{"formula": "Si0.5Ge0.5(100) 2×1 with a single F bonded to each dimer atom", "case": "etch step (*Si)SiF3 + *Ge-F → *Si + *Ge + SiF4(g) (SiF4 leaving, with a neighbour's F; once the site has reacted with 2 F2), site with one Si initially bonded to three F (1.56, 1.59, 1.60 Å) and one Si (2.34 Å), cell area 1.22 nm²", "xc": "rev-vdW-DF2//r2SCAN+rVV10", "remark": "r2SCAN+rVV10 missed its lab check on barriers; one random arrangement of the alloy", "activation barrier [eV]": 0.65, "reverse barrier (from an intermediate) [eV]": 1.24}
{"formula": "the gas-phase dissociative electron attachment e⁻ + TaF2(OH) → TaF(OH) + F⁻", "xc": "B2GP-PLYP-D3(BJ)//ωB97X-D3(BJ)", "remark": "not checked against measurements; a ground state's spin is unsure", "thermochemical threshold energy at 0 K [eV]": 3.32}
{"formula": "a-In–Ga–Zn–O with cation ratio In:Ga:Zn = 2:1:1", "case": "O atom (neighbours Ga at 1.83 Å (which has 3 O), Zn at 1.93 Å (4 O), Zn at 1.99 Å (5 O); 2.6 Å from the defect) at an O vacancy holding one H (charge -1; as H on metal; the missing O was bonded to 2 In and 1 Ga; nearest metals In at 1.9 Å, Ga at 2.1 Å, In at 2.3 Å, Zn at 2.7 Å and Zn at 3.2 Å)", "xc": "HSE06 on r2SCAN geometries", "remark": "such values missed their lab check; a learned potential made the glass; it may ionize in a larger cell; metals trap two of the electrons, and in HSE06 such forms are almost never as stable as charge +1; the sign means little, as η is near 1", "quadrupole coupling C_Q of ¹⁷O [MHz]": 3.74, "field-gradient asymmetry η": 0.95}
{"formula": "non-crystalline In-Zn oxide of metal composition In:Zn = 1:5", "case": "H atom (of a hydroxyl; nearest O at 0.972 and 2.25 Å; its O has Zn at 2.02 Å (which has 4 O), Zn at 2.04 Å (4 O), Zn at 2.20 Å (5 O)) at interstitial H (charge +1; as a hydroxyl; nearest metals Zn at 2.4 Å, Zn at 2.4 Å, Zn at 2.6 Å, Zn at 2.7 Å and Zn at 2.7 Å)", "xc": "DFT-r2SCAN", "remark": "such values missed their lab check, which had only other elements; a learned potential made the glass", "quadrupole coupling C_Q of ²H [MHz]": 0.279, "field-gradient asymmetry η": 0.04}